{"compound": "α-cristobalite SiO2(101) surface with 2.4 OSi(CH3)3 and 2.4 OH groups per nm²", "system": "surface C atom (bonded to 3 H, and to Cl of the adsorbate; 1.3 Å below the adsorbate-free surface's top heavy atom) beside reacted Cl2 (split into CH3Cl (with CH3 from the slab, with no bond to the surface) and Cl (on Si)), adsorbed at a surface density of 0.61 × 10¹⁴ per cm²", "method": "r²SCAN+rVV10", "remark": "one of several forms of this termination; other products may be lower", "shortest C–H bond length [angstrom]": 1.08, "length of the longest carbon–hydrogen bond [angstrom]": 1.09, "carbon–chlorine bond distance to the adsorbate [angstrom]": 1.79}
{"compound": "RuAl(110)/FE-Hf0.5Zr0.5O2(001) (Pca2_1)/RuAl(110) junction at zero bias (short circuit)", "system": "8 cation planes thick, ordered alloy, CsCl-type RuAl strained to fit the film, abrupt single-domain model, polarization counted from cubic fluorite, polarized from bottom to top, with one O vacancy in the outermost layer at the bottom interface, one per 79 Å², neutral cell", "method": "spin-polarized r²SCAN+rVV10 on geometries relaxed without spin", "remark": "not checked against measurements", "uncorrected vacancy formation energy referenced to O2 at 0 K [eV]": 3.96}
{"compound": "gaseous 2,2,6,6-tetramethyl-3,5-heptanedione (enol) (Hthd)", "system": "O atom (bonded to C; accepting an H bond from O), isolated molecule", "method": "RPBE ΔSCF on r²SCAN+rVV10 geometries", "O 1s binding energy (referenced to the vacuum level, calibrated to one measured line) [eV]": 536.85, "E_B(O 1s) − E_B(O 1s of O bonded to 2 H in gas-phase H2O) [eV]": -3.05}
{"compound": "H-passivated Si(001)-2×1", "system": "band of the Si-H stretch of SiH bonded to three Si (one mode per cell) at the reacting site after the step BH3(g) + H* → BH2* + H2(g) (at a surface Ge atom next to Si), in-plane cell area of 2.4 nm²", "method": "rev-vdW-DF2", "remark": "the product may have lower forms", "average length of the bonds undergoing the stretching vibration [angstrom]": 1.499}
{"compound": "hexagonal La2O3", "space_group": "P-3m1", "system": "vacancy of La, charge -2, spin 1/2, about Cs symmetry, nucleus: La with 7 O at 2.33 to 2.78 Å, 2.78 Å from the atom with the most spin", "method": "DFT-HSE06", "remark": "this charge is never the stable one; the state is in doubt; the isotropic part lacks core polarization", "A_iso(¹³⁹La) [MHz]": -1.17, "b(¹³⁹La) (A∥ = a_iso + 2b) [MHz]": 4.54}
{"compound": "gaseous MoCp2(NH2)2", "system": "name: diamidobis(cyclopentadienyl)molybdenum", "method": "ωB97M-V//ωB97X-D3(BJ)", "remark": "not checked against measurements", "VIE [eV]": 6.34, "adiabatic ionization energy (rearranged cation) [eV]": 5.93}
{"compound": "Ni adatom on Ru(0001)", "method": "r²SCAN+rVV10", "remark": "this method missed its lab check on barriers", "adatom migration barrier for hopping in the most favourable direction [eV]": 0.257}
{"compound": "amorphous Al2O3 with 7.2 F per nm²", "system": "C atom (in CH3; bonded to 3 H, and to Al of the surface) of reacted GaMe3 (split into C2H6Ga (on F) and CH3 (on Al)), coverage 0.90 per nm²", "method": "HSE06 ΔSCF on r²SCAN+rVV10 geometries", "remark": "not checked against measurements; one small patch, and a learned potential made the glass; the surface is metastable, as it has a lower form; other products may be lower", "C 1s core-level shift (CLS) referenced to C with 3 H and one Ga as bonded neighbors in the free TMGa molecule [eV]": 0.29}
{"compound": "Ga,F-codoped polar orthorhombic ZrO2 (Pca2₁) with Ga on 6.25% of cation sites and F on 3.12% of anion sites", "system": "σ = 0, single SQS configuration, Zr30Ga2O62F2", "method": "DFT-PBEsol", "remark": "not checked against measurements", "lattice constant a [angstrom]": 5.267, "lattice constant b [angstrom]": 5.043, "c-axis lattice constant [angstrom]": 5.063}
{"compound": "bare Co(0001)", "system": "O atom (in Cl2MoO; bonded to Mo, and to 2 Co of the surface) of the adsorbed product of the step MoO2Cl2 → MoOCl2* + O*, coverage 1.19 per nm²", "method": "PBEsol ΔSCF on r²SCAN+rVV10 geometries", "remark": "not checked against measurements; the product may have lower forms", "O 1s XPS chemical shift referenced to O bonded to Mo in the free MoO2Cl2 molecule after addition of the adsorbate-free surface's work function [eV]": -2.47}
{"compound": "Cu(111) with a single adatom", "system": "reaction CuCl* + CNCH3(g) → CuCl(CNCH3)* at the added Cu atom (originally bonded to 3 Cu), surface area of 1.37 nm² per cell", "method": "rev-vdW-DF2//r²SCAN+rVV10", "remark": "not checked against measurements", "reaction energy ΔE for taking up the ligand [eV]": -1.56}
{"compound": "gaseous BaBr", "system": "name: barium monobromide", "method": "binary-encounter-Bethe (BEB) theory on Hartree-Fock orbitals with an ωB97M-V threshold", "remark": "not checked against measurements; too low, as an outer core shell is left out", "total electron ionization cross section at 50 eV [Å²]": 11.0, "total electron ionization cross section at 70 eV [Å²]": 10.1, "total electron ionization cross section at 100 eV [Å²]": 8.76, "total electron ionization cross section at 200 eV [Å²]": 5.98, "total electron ionization cross section at 500 eV [Å²]": 3.14, "total electron ionization cross section at 1000 eV [Å²]": 1.82}
{"compound": "beta-Ga2O3", "space_group": "C2/m, no. 12", "system": "Ga vacancy (V_Ga), charge +1, spin 1, on the Ga site with 4 O at a mean 1.84 Å, about C1 symmetry, nucleus: Ga with 5 O at 1.88 to 2.05 Å, part of the defect, 3.5 Å from the atom with the most spin", "method": "DD-PBE0 on HSE06 geometries", "remark": "a lower, rearranged state exists; the state is in doubt", "⁶⁹Ga quadrupole coupling constant [MHz]": -26.1, "spin density integrated over the atom's Voronoi cell [electrons]": -0.002}
{"compound": "4H polytype of SiC (P6₃mc) with phosphorus substituted for 2.08% of its carbon atoms (1.0×10²¹ dopants per cm³)", "system": "neutral dopants periodically arranged on hexagonal sites (4 Si neighbors, symmetry 3m), undoped lattice constants from r2SCAN, SOC omitted", "method": "LAK on r²SCAN geometries", "remark": "not checked against measurements; another form is close in energy, and other methods may prefer it", "n/N_D": 1}
{"compound": "aqueous [Fe(C6H4O2)(H2O)4]", "system": "octahedral, quintet, ligand bound by 2 phenolic O; ligand, in any protonation state: catecholate", "method": "ωB97M-V/SMD//B3LYP-D4 with no outer waters", "lowest Wiberg bond order from Fe to the ligand's phenolic O": 0.25, "highest Wiberg bond order from Fe to the ligand's phenolic O": 0.26, "min. Fe–O(aqua) Wiberg bond order (WBO)": 0.12, "max. WBI(Fe–OH2)": 0.14}
{"compound": "Au(C2H4)⁺ formation from gas-phase AuCl(C2H4) (e⁻ + AuCl(C2H4) → Au(C2H4)⁺ + Cl + 2e⁻)", "method": "ωB97M-V//ωB97X-D3(BJ)", "remark": "not checked against measurements", "thermochemical threshold at 0 K [eV]": 11.17}
{"compound": "fragmentation of an isolated SbCl2(SH) molecule into SbCl2⁻ and SH upon electron attachment", "method": "PBE0-D3(BJ)//ωB97X-D3(BJ)", "remark": "not checked against measurements; a ground state's spin is unsure", "thermochemical threshold at 0 K [eV]": 0.80}
{"compound": "adsorption structure of SiH4 on bare, non-hydroxylated β-Si3N4(0001)", "system": "0.67 intact molecules per nm²", "method": "HSE06-D3//r²SCAN+rVV10", "remark": "not checked against measurements; the surface is metastable, as it has a lower form; at best metastable, as a reacted form is lower in r2SCAN+rVV10", "adsorption energy (negative if bound) [eV]": -1.09}
{"compound": "LuOs2Si2", "space_group": "I4/mmm, no. 139", "method": "DFT-r2SCAN", "remark": "not checked against measurements", "electron-phonon interaction constant lambda": 0.382, "λ_tr along the a axis": 0.402, "transport EPC constant λ_tr (c axis)": 0.430, "logarithmic average phonon frequency ω_log [meV]": 15.6}
{"compound": "interstitial H in amorphous In-Ga-Zn oxide (In:Ga:Zn = 10:1:1)", "system": "177-atom sample no. 5", "method": "HISS", "remark": "a learned potential made the glass; the activation energy is too high, to judge by measurements", "long-range E_m from the lowest-energy site in the +1 charge state [eV]": 1.81}
{"compound": "reaction Mo(C6H6)(CO)3(g) + 3/2 O2(g) → Mo(s) + C6H6(g) + 3 CO2(g)", "method": "r²SCAN+rVV10//rev-vdW-DF2", "remark": "this method missed its lab check, putting depositions too far uphill", "ΔE_el for the reaction [eV]": -7.23, "free energy of reaction, ΔG_r, at 200 °C and a partial pressure of 1 bar for each gas [eV]": -7.94, "free energy of reaction, ΔG_r, at 300 °C and a partial pressure of 1 bar for each gas [eV]": -8.10, "free energy of reaction, ΔG_r, at 400 °C and a partial pressure of 1 bar for each gas [eV]": -8.25}
{"compound": "HCl adsorbed on OH-terminated amorphous HfO2 (6.7 OH nm⁻²)", "system": "0.84 intact molecules per nm²", "method": "r²SCAN+rVV10", "remark": "not checked against measurements; one small patch, and a learned potential made the glass; at best metastable, as a reacted form is lower in r2SCAN+rVV10", "adsorption energy (negative if bound) [eV]": -0.58}
{"compound": "ordered inverse spinel Zn2SnO4", "space_group": "P4122, no. 91", "system": "Ge-for-Zn substitution (Ge_Zn), site 4a, first shell 6 × O at 2.13 Å on average, μ_i = μ_i(elemental)", "method": "rev-vdW-DF2 with HSE06 band edges", "remark": "a lower state may be missing; not checked against measurements", "ΔH_f (E_F = E_VBM + E_g/2) [eV]": -1.55, "thermodynamically stable charge state at E_F = E_VBM + E_g/2 [e]": 2}
{"compound": "amorphous indium zinc oxide with an atomic In:Zn ratio of 2:1", "system": "O atom (bonded to 4 In; to 3 In without the defect; 2.63 Å from the defect) at an O vacancy holding two H (charge 0; as two H on metals; the missing O was bonded to 4 In; nearest metals In at 2.1 Å, In at 2.2 Å, In at 2.7 Å, In at 3.0 Å and In at 3.5 Å)", "method": "DFT-r2SCAN", "remark": "such values missed their lab check; a learned potential made the glass; the structure isn't a minimum in HSE06", "nuclear quadrupole coupling constant C_Q of ¹⁷O [MHz]": 1.39, "asymmetry parameter η of the electric field gradient tensor": 0.49}
{"compound": "amorphous indium gallium zinc oxide with an atomic ratio of In:Ga:Zn = 4:2:3", "system": "In atom (bonded to 5 O; 3.67 Å from the defect) at an O vacancy holding one H (charge -1; as H on metal; the missing O was bonded to 3 In and 1 Zn; nearest metals In at 1.9 Å, In at 2.2 Å, In at 2.2 Å, In at 2.4 Å and Zn at 2.9 Å)", "method": "DFT-r2SCAN", "remark": "such values missed their lab check, which had only other elements; a learned potential made the glass; it may ionize in a larger cell; metals trap two of the electrons, and in HSE06 such forms are almost never as stable as charge +1", "C_Q (e²qQ/h) of ¹¹⁵In [MHz]": -78, "asymmetry parameter η of the electric field gradient tensor": 0.06}
{"compound": "the gas-phase reaction HN(CH3)2 → CH3NCH2 + H2", "method": "r²SCAN-D4//PBE0-D3(BJ)", "remark": "the same calculation in ωB97M-V missed its lab check on main-group barriers", "activation enthalpy of an individual reaction step at 298 K [kJ/mol]": 399.7}
{"compound": "N_O defect in a-In-Ga-Zn-O with a cation ratio of In:Ga:Zn = 3:1:2", "system": "O site, originally CN = 3 with r(O–In) = 2.07, 2.13, 2.15 Å", "method": "HSE06 (relaxed in HSE06)", "remark": "a learned potential made the glass; not checked against measurements, and a related check on crystals missed; one site in one model; includes a lasting rearrangement of the glass", "effective U of the defect [eV]": 0.93}
{"compound": "aqueous-phase ligand exchange equilibrium [Ir(NH3)5(H2O)]³⁺ + NH3 ⇄ [Ir(NH3)6]³⁺ + H2O", "method": "ωB97M-V/SMD//B3LYP-D4 with no outer waters", "remark": "this method missed its lab check; the method's mean absolute error on like measurements is 8.1 log units", "log K for binding at 25 °C": 11.1, "ΔG° of reaction at 25 °C [kJ/mol]": -63.4}
{"compound": "gas-phase dissociation Si(vinyl)Cl3⁻ → SiCl3 + C2H3⁻", "method": "ωB97M-V//ωB97X-D3(BJ)", "remark": "not checked against measurements", "dissociation energy at 0 K [eV]": 3.96}
{"compound": "C40 NbSi2", "space_group": "P6222", "system": "r2SCAN structure", "method": "r²SCAN with spin–orbit coupling", "ρλ along the a axis at constant λ [×10⁻¹⁶ Ω m²]": 20.2, "ρ₀λ product along c (constant mean free path approximation) [×10⁻¹⁶ Ω m²]": 20.1, "ρ×λ figure of merit (constant mean free path, from the isotropic average of the conductivity tensor) [×10⁻¹⁶ Ω m²]": 20.2}
{"compound": "am-InGaZnO4", "system": "O atom (bonded to 1 In and 2 Ga; 3.14 Å from the defect) at an O vacancy holding one H (charge -1; as H on metal; the missing O was bonded to 2 In and 2 Zn; nearest metals In at 2.0 Å, Zn at 2.0 Å, In at 2.5 Å, Zn at 2.8 Å and Ga at 3.6 Å)", "method": "DFT-r2SCAN", "remark": "not checked against measurements; a learned potential made the glass; it may ionize in a larger cell; metals trap two of the electrons, and in HSE06 such forms are almost never as stable as charge +1; without the cell's charged background, about 0.2 eV higher per unit of positive charge; with the core hole its sign may differ", "initial-state O 1s binding energy relative to the average for oxygen in the defect-free film [eV]": -0.04, "defect-induced initial-state shift in the O 1s binding energy of the same atom [eV]": -0.22}
{"compound": "polar Pca2₁ ZrO2 with cation-site fractions of 3.12% Lu and 3.12% Ta", "system": "zero external stress, single Zr30LuTaO64 SQS cell, lowest-lying free (unconstrained) switching path found, 32-f.u. cell", "method": "HSE06 on r²SCAN+rVV10 geometries", "remark": "not checked against measurements", "activation barrier for ferroelectric switching [meV per formula unit]": 35.2}